Calculated properties

Formula; System; Theory; Remark; Shortest molybdenum-molybdenum bond from adsorbate to surface [angstrom]; Nearest-neighbour Br_ads–Mo_surf distance [angstrom]; Nearest-neighbour O_ads–Mo_surf distance [angstrom]; d_max(Mo-Br) within the adsorbate [angstrom]; d_max(Mo-O) within the adsorbate [angstrom]
MoO2Br2 on CO-precovered Mo(321) (7.2 CO/nm²); in-plane cell area 1.11 nm²; rev-vdW-DF2; "the layer rearranges into a higher form than its reference, and a lower one may exist; it may split as it lands"; 2.60; 2.65; 2.02; 2.60; 2.04